When Li$_{3}$MgAg$_{4}$ (No. 229) is calculated with PET-OMat-S (machine-learned potential), the shear modulus (Hill average) is 12.90 GPa, the Young's modulus (Hill average) is 35.39 GPa, the highest zone-centre vibration of the computed cell is 312.2 cm⁻¹, the energy of mixing from MgAg and LiAg in the Pm-3m structure is -1.247 meV/atom and the Poisson's ratio (Hill average) is 0.372.

We ran EAM (force field) on TaW3 (Cmmm) and found that its shear modulus (Hill average) is 128.2 GPa, its Young's modulus (Hill average) is 333.2 GPa, its Poisson's ratio (Hill average) is 0.299, its longitudinal speed of sound in a polycrystal is 4.897 km/s, its transverse speed of sound in a polycrystal is 2.621 km/s and its elastic Debye temperature is 343.8 K.

We ran PET-MAD-S 1.6 (machine-learned potential) on ordered Ba$_{0.5}$Sr$_{0.5}$Si$_{6}$ (No. 38) and found that its shear modulus (Hill average) is 47.71 GPa, its Young's modulus (Hill average) is 116.8 GPa, its highest zone-centre vibration of the computed cell is 420.0 cm⁻¹, its energy of mixing from SrSi6 and BaSi6 in the Cmcm structure is 0.576 meV/atom, its Poisson's ratio (Hill average) is 0.224 and its longitudinal speed of sound in a polycrystal is 6.277 km/s.

When AlAg (No. 123) is calculated with MACE-MPA-0 (machine-learned potential), the shear modulus (Hill average) is 13.85 GPa, the Young's modulus (Hill average) is 39.19 GPa, the energy of mixing from Ag and Al in the Fm-3m structure is -16.88 meV/atom, the Poisson's ratio (Hill average) is 0.415, the longitudinal speed of sound in a polycrystal is 3.775 km/s and the transverse speed of sound in a polycrystal is 1.440 km/s.

We ran SevenNet-0 (machine-learned potential) on ordered Sc$_{0.5}$In$_{0.5}$N (No. 59) and found that its shear modulus (Hill average) is 80.40 GPa, its Young's modulus (Hill average) is 207.6 GPa, its Poisson's ratio (Hill average) is 0.291, its longitudinal speed of sound in a polycrystal is 6.544 km/s, its transverse speed of sound in a polycrystal is 3.554 km/s and its elastic Debye temperature is 512.2 K.

We ran PET-OMAD-S (machine-learned potential) on Ti$_{3}$Ta$_{3}$Al$_{2}$C$_{4}$ (No. 156) and found that its shear modulus (Hill average) is 115.7 GPa, its Young's modulus (Hill average) is 282.4 GPa, its elastic constant C11 is 320.2 GPa, its elastic constant C12 is 87.14 GPa, its elastic constant C13 is 105.2 GPa and its elastic constant C33 is 280.3 GPa.

When Cd$_{3}$ZnSe$_{3}$S (No. 6) is calculated with PET-OMat-S+D3(BJ) (machine-learned potential), the shear modulus (Hill average) is 17.08 GPa, the Young's modulus (Hill average) is 46.38 GPa and the energy of mixing from Cd3ZnSe4 and Cd3ZnS4 in the Pmm2 structure is 2.161 meV/atom.

We ran MACE-MPA-0 (machine-learned potential) on YIn3Al4O12 (R3) and found that its shear modulus (Hill average) is 82.17 GPa, its Young's modulus (Hill average) is 214.2 GPa, its highest zone-centre vibration of the computed cell is 682.9 cm⁻¹ and its energy of mixing from InAlO3 and YAlO3 in the R32 structure is 0.414 meV/atom.

We ran PET-OMAD-S (machine-learned potential) on ordered Hf$_{0.75}$Zr$_{0.25}$ (No. 44) and found that its shear modulus (Hill average) is 42.09 GPa, its Young's modulus (Hill average) is 110.0 GPa, its highest zone-centre vibration of the computed cell is 155.0 cm⁻¹, its energy of mixing from Hf and Zr in the P63/mmc structure is -0.792 meV/atom, its Poisson's ratio (Hill average) is 0.307 and its longitudinal speed of sound in a polycrystal is 3.564 km/s.

When Hf$_{3}$ZrV$_{2}$Re$_{6}$ (No. 156) is calculated with SevenNet-l3i5 (machine-learned potential), the shear modulus (Hill average) is 10.04 GPa, the Young's modulus (Hill average) is 29.70 GPa, the highest zone-centre vibration of the computed cell is 328.7 cm⁻¹, the energy of mixing from Hf2VRe3 and Zr2VRe3 in the P63/mmc structure is -0.393 meV/atom and the Poisson's ratio (Hill average) is 0.479.

When In$_{5}$GaTe$_{3}$Se$_{3}$ (No. 8) is calculated with PET-OMat-S+D3(BJ) (machine-learned potential), the shear modulus (Hill average) is 13.04 GPa, the Young's modulus (Hill average) is 33.51 GPa and the Poisson's ratio (Hill average) is 0.285.

We ran rVV10 on ordered W$_{0.25}$Mo$_{0.75}$O$_{3}$ (No. 6) and found that its shear modulus (Hill average) is 45.97 GPa and its Young's modulus (Hill average) is 110.1 GPa.

When HfNbC$_{2}$ (No. 187) is calculated with SevenNet-l3i5 (machine-learned potential), the shear modulus (Hill average) is 138.6 GPa, the Young's modulus (Hill average) is 358.7 GPa, the elastic constant C11 is 452.0 GPa, the elastic constant C12 is 202.0 GPa, the elastic constant C13 is 194.4 GPa and the elastic constant C33 is 525.7 GPa.

We ran SevenNet-l3i5 (machine-learned potential) on Hf$_{5}$SiN$_{8}$ (No. 166) and found that its shear modulus (Hill average) is 66.76 GPa, its Young's modulus (Hill average) is 180.6 GPa, its elastic constant C11 is 324.3 GPa, its elastic constant C12 is 161.3 GPa, its elastic constant C13 is 142.5 GPa and its elastic constant C33 is 301.8 GPa.

We ran SevenNet-0 (machine-learned potential) on ordered Sn$_{0.375}$Si$_{0.625}$ (No. 6) and found that its shear modulus (Hill average) is 17.33 GPa, its Young's modulus (Hill average) is 47.16 GPa, its Poisson's ratio (Hill average) is 0.361 and its Vickers hardness (empirical estimate) is 2.616 GPa.

When HfSnS2Se2 (P2/m) is calculated with PBE+D3(BJ) (remark: doubtful), the shear modulus (Hill average) is 20.94 GPa, the Young's modulus (Hill average) is 52.74 GPa and the Poisson's ratio (Hill average) is 0.259.

When Mg$_{3}$Zn$_{3}$Al$_{4}$N$_{8}$ (No. 5) is calculated with PET-OMAD-S+D3(BJ) (machine-learned potential), the shear modulus (Hill average) is 69.00 GPa, the Young's modulus (Hill average) is 177.8 GPa, the highest zone-centre vibration of the computed cell is 758.7 cm⁻¹, the Poisson's ratio (Hill average) is 0.289, the longitudinal speed of sound in a polycrystal is 7.464 km/s and the transverse speed of sound in a polycrystal is 4.069 km/s.

When ZrTi3Re8 (P3m1) is calculated with PET-OMat-S (machine-learned potential), the shear modulus (Hill average) is 55.88 GPa, the Young's modulus (Hill average) is 156.3 GPa, the highest zone-centre vibration of the computed cell is 267.4 cm⁻¹, the energy of mixing from ZrRe2 and TiRe2 in the P63/mmc structure is 3.315 meV/atom, the Poisson's ratio (Hill average) is 0.398 and the longitudinal speed of sound in a polycrystal is 4.807 km/s.

We ran r2SCAN+D3(BJ) on ordered GaTe$_{0.5}$Se$_{0.5}$ (No. 187) and found that its shear modulus (Hill average) is 18.25 GPa, its Young's modulus (Hill average) is 44.96 GPa, its elastic constant C11 is 90.12 GPa, its elastic constant C12 is 23.45 GPa, its elastic constant C13 is 9.37 GPa and its elastic constant C33 is 28.99 GPa.

We ran DFT (PBEsol) on Cd2Zn3S4Se (R3m) and found that its shear modulus (Hill average) is 24.55 GPa, its Young's modulus (Hill average) is 65.63 GPa, its elastic constant C11 is 98.97 GPa and its elastic constant C12 is 51.54 GPa.

We ran PET-OMat-S (machine-learned potential) on Cs$_{2}$CrS$_{2}$ (No. 72) and found that its shear modulus (Hill average) is 7.13 GPa, its Young's modulus (Hill average) is 18.87 GPa and its Poisson's ratio (Hill average) is 0.324.

We ran PET-OMat-S (machine-learned potential) on Sc$_{4}$Al$_{3}$N$_{7}$ (No. 166) and found that its shear modulus (Hill average) is 143.7 GPa, its Young's modulus (Hill average) is 352.4 GPa, its elastic constant C11 is 424.9 GPa, its elastic constant C12 is 126.2 GPa, its elastic constant C13 is 87.78 GPa and its elastic constant C33 is 477.7 GPa.

We ran DFT (PBE) on ScIn2GaO6 (P-6m2) and found that its shear modulus (Hill average) is 63.93 GPa, its Young's modulus (Hill average) is 169.0 GPa, its elastic constant C11 is 247.2 GPa, its elastic constant C12 is 144.2 GPa and its elastic constant C13 is 101.1 GPa.

When HfZr3N4 (Pm-3m) is calculated with PET-OMAD-S (machine-learned potential), the shear modulus (Hill average) is 141.2 GPa, the Young's modulus (Hill average) is 356.3 GPa, the highest zone-centre vibration of the computed cell is 513.9 cm⁻¹, the energy of mixing from HfN and ZrN in the Fm-3m structure is -0.652 meV/atom, the Poisson's ratio (Hill average) is 0.261 and the longitudinal speed of sound in a polycrystal is 6.954 km/s.